Pd5InSe (P4/mmm) was studied in GGA-PBEsol, where its density of states within about 0.2 eV of the Fermi level equals 0.489 states/eV per atom.